When monoclinic Cs$_2$Pt$_3$O$_8$ (space group #12) is calculated with r2SCAN meta-GGA, the mean vibrational frequency is 336 cm-1, the Debye temperature θ$_D$ from the average phonon frequency is 644 K, the maximum phonon gap width Δω$_{max}$ is 90 cm-1, the zero-point energy (ZPE) is 62.4 meV per atom and the specific heat at constant volume at 298 K is 0.256 kJ/(kg K).
When monoclinic CrPTeS$_3$ (space group #12) is calculated with r²SCAN+rVV10, the first moment of the normalized chromium partial phonon density of states is 224 cm-1, the first moment of the normalized phosphorus partial phonon density of states is 378 cm-1, the first moment of the normalized tellurium partial phonon density of states is 113 cm-1 and the first moment of the normalized sulfur partial phonon density of states is 249 cm-1.
When trigonal EuCuTeO$_6$ (space group #163) is calculated with r2SCAN meta-GGA, the first moment of the normalized europium partial phonon density of states is 118 cm-1, the first moment of the normalized copper partial phonon density of states is 266 cm-1, the first moment of the normalized tellurium partial phonon density of states is 249 cm-1 and the first moment of the normalized oxygen partial phonon density of states is 443 cm-1.
We ran r2SCAN meta-GGA on orthorhombic Na$_2$Mg$_2$RuH$_8$ (space group #55) and found that its first moment of the normalized sodium partial phonon density of states is 155 cm-1, its first moment of the normalized magnesium partial phonon density of states is 244 cm-1, its first moment of the normalized ruthenium partial phonon density of states is 188 cm-1 and its first moment of the normalized hydrogen partial phonon density of states is 1019 cm-1.
When NbPtGa (space group F-43m) is calculated with r2SCAN meta-GGA, the first moment of the normalized niobium partial phonon density of states is 205 cm-1, the first moment of the normalized platinum partial phonon density of states is 136 cm-1 and the first moment of the normalized gallium partial phonon density of states is 176 cm-1.
When orthorhombic GdYScSbO$_7$ (space group #74) is calculated with r2SCAN meta-GGA, the first moment of the normalized gadolinium partial phonon density of states is 119 cm-1, the first moment of the normalized yttrium partial phonon density of states is 164 cm-1, the first moment of the normalized scandium partial phonon density of states is 288 cm-1, the first moment of the normalized antimony partial phonon density of states is 251 cm-1 and the first moment of the normalized oxygen partial phonon density of states is 433 cm-1.
We ran r2SCAN meta-GGA on Zn3Se2S (space group Cc) and found that its first moment of the normalized zinc partial phonon density of states is 148 cm-1, its first moment of the normalized selenium partial phonon density of states is 164 cm-1 and its first moment of the normalized sulfur partial phonon density of states is 269 cm-1.
We ran r²SCAN+U+rVV10 on CsTiI3 (space group C2/c) and found that its first moment of the normalized cesium partial phonon density of states is 40 cm-1, its first moment of the normalized titanium partial phonon density of states is 170 cm-1 and its first moment of the normalized iodine partial phonon density of states is 73 cm-1.
We ran r2SCAN meta-GGA on hexagonal Nb$_4$VS$_8$ (space group #194) and found that its first moment of the normalized niobium partial phonon density of states is 212 cm-1, its first moment of the normalized vanadium partial phonon density of states is 226 cm-1 and its first moment of the normalized sulfur partial phonon density of states is 302 cm-1.
When orthorhombic RbCdAuS$_2$ (space group #54) is calculated with r²SCAN+rVV10, the first moment of the normalized rubidium partial phonon density of states is 68 cm-1, the first moment of the normalized cadmium partial phonon density of states is 93 cm-1, the first moment of the normalized gold partial phonon density of states is 69 cm-1 and the first moment of the normalized sulfur partial phonon density of states is 235 cm-1.
When monoclinic BaCo$_2$Si$_2$O$_7$ (space group #15) is calculated with r²SCAN+U, the first moment of the normalized barium partial phonon density of states is 92 cm-1, the first moment of the normalized cobalt partial phonon density of states is 205 cm-1, the first moment of the normalized silicon partial phonon density of states is 583 cm-1 and the first moment of the normalized oxygen partial phonon density of states is 480 cm-1.
We ran r²SCAN+rVV10 on Ca5Sb3 (space group P63/mcm) and found that its mean vibrational frequency is 133 cm-1, its Debye temperature θ$_D$ from the average phonon frequency is 255 K, its maximum phonon gap width Δω$_{max}$ is 0 cm-1, its zero-point energy (ZPE) is 24.7 meV per atom and its specific heat at constant volume at 298 K is 0.339 kJ/(kg K).